crystal; system; functional; remark; result
non-crystalline InGaZnO4; "O atom (bonded to 2 In and 1 Zn; to 3 In and 1 Zn without the defect; 2.69 Å from the defect) at interstitial H (charge +1; as a hydroxyl; nearest metals Ga at 2.4 Å, In at 2.6 Å, Ga at 2.8 Å, Ga at 2.9 Å and Zn at 3.0 Å)"; r2SCAN; "not checked against measurements; a learned potential made the glass; includes a lasting rearrangement of the glass; without the cell's charged background, about 0.2 eV higher per unit of positive charge; with the core hole its sign may differ"; "initial-state O 1s core-level shift (CLS) from the mean O binding energy in the defect-free film -0.26 eV; initial-state O 1s core-level binding energy shift relative to the same atom in the defect-free structure 0.15 eV"
α-cristobalite SiO2(101) with 4.9 single silanols per nm²; "reaction O-Hf(C5H5)2Cl* + H2O → O-Hf(C5H5)2(OH)* + HCl (co-reactant's ligand exchange; following O-H* + HfCp2Cl2 → O-Hf(C5H5)2Cl* + HCl; the grafted Hf is bonded to one O of the surface), 1.63 nm² cell"; transition-state theory on rev-vdW-DF2//r2SCAN+rVV10; "r2SCAN+rVV10 missed its lab check on barriers; a higher saddle may lie on the way; the products lie above the transition state"; "log10 of the rate constant in s⁻¹ from the adsorbed state at 300 °C 4.5; log10 of the rate constant in s⁻¹ from the adsorbed state at 400 °C 5.7"